Crystal	System	Method	Remark	Result
uncovered cubic TaN(100) in a distorted form	reaction pyridine → C5H4N* + H* (by C-H scission, with the H going to the surface's N), 1.54 nm² cell, gas at 10 Pa	transition-state theory on rev-vdW-DF2//r2SCAN+rVV10	this method missed its lab check on sticking probabilities; a structure isn't fully relaxed; its electronic state is in doubt; the ideal slab's distortion is peculiar to this cell; the product can fall back, so it assumes a further step that takes 1 s; with estimated vibrations	common logarithm of the net per-site reaction rate in s⁻¹ at 150 °C, competition from other reactions ignored -11.3; common logarithm of the net per-site reaction rate in s⁻¹ at 250 °C, competition from other reactions ignored -8.9; common logarithm of the net per-site reaction rate in s⁻¹ at 350 °C, competition from other reactions ignored -7.3; common logarithm of the net per-site reaction rate in s⁻¹ at 450 °C, competition from other reactions ignored -6.2
pristine W(110)	reaction MoO2Br2 → MoO2Br* + Br* at a full inhibitor layer of bis(dimethylamino)dimethylsilane (bound by SiMe2(NMe2)2 → SiC4H12N* + C2H6N*; 1.3 per nm²), less one molecule per cell,, 1.48 nm² cell, gas at 10 Pa	transition-state theory on optB88-vdW//r2SCAN+rVV10	not checked against measurements; an unconfirmed saddle; other bonds change too; with estimated vibrations	common logarithm of the net per-site reaction rate in s⁻¹ at 250 °C, competition from other reactions ignored 4.1; common logarithm of the net per-site reaction rate in s⁻¹ at 400 °C, competition from other reactions ignored 4.0; common logarithm of the net per-site reaction rate in s⁻¹ at 550 °C, competition from other reactions ignored 3.9
OH-terminated amorphous HfO₂ (6.7 OH nm⁻²)	reaction Mo(cht)(CO)3 → Mo(cht)(CO)2* + CO (Mo(cht)(CO)3 = tricarbonyl(cycloheptatriene)molybdenum), 1.19 nm² cell, gas at 10 Pa	transition-state theory on optB88-vdW//r2SCAN+rVV10	r2SCAN+rVV10 missed its lab check on sticking probabilities; one patch of a glass that a learned potential made; the saddle may be that of another motion	common logarithm of the net per-site reaction rate in s⁻¹ at 150 °C, competition from other reactions ignored -8.9; common logarithm of the net per-site reaction rate in s⁻¹ at 250 °C, competition from other reactions ignored -7.4; common logarithm of the net per-site reaction rate in s⁻¹ at 350 °C, competition from other reactions ignored -6.6; common logarithm of the net per-site reaction rate in s⁻¹ at 450 °C, competition from other reactions ignored -6.0
pristine Ru(0001)	reaction Hf(NMe2)4 → C8H23HfN4* + H* (by C-H scission; Hf(NMe2)4 = tetrakis(dimethylamido)hafnium) at a full inhibitor layer of (diethylamino)trimethylsilane (bound by SiMe3(NEt2) → SiC7H18N* + ½ H2; 1.9 per nm²), less one molecule per cell,, 1.57 nm² cell, gas at 10 Pa	transition-state theory on r2SCAN+rVV10	not checked against measurements; an unconfirmed saddle; with estimated vibrations	common logarithm of the net per-site reaction rate in s⁻¹ at 150 °C, competition from other reactions ignored 4.1; common logarithm of the net per-site reaction rate in s⁻¹ at 250 °C, competition from other reactions ignored 4.1; common logarithm of the net per-site reaction rate in s⁻¹ at 350 °C, competition from other reactions ignored 4.0